Simulation summary

We ran r2SCAN on Ga3AsN2 (space group Cmc21) and found that its formation energy referenced to the P63mc phases of GaN and GaAs is 181.3 meV per atom.